Computed values

Calculations on TaCuS₃ (102) [Pnma] (terminated by S over S, from the bulk band edges) with HSE yield an electron affinity χ of 5.19 eV.